Simulation summary

We ran r2SCAN meta-GGA on monoclinic Cu₂La₂Mg₂Si₃Ge (C2, no. 5) and found that its cell volume per atom is 19 Å^3/atom.